First-principles data

Q: What does derived from the filling of voids (a learned potential's choice of filling) give for tetragonal dicalcium manganate (I4/mmm)?
A: The capacity on filling it with Mg is 240 mAh/g.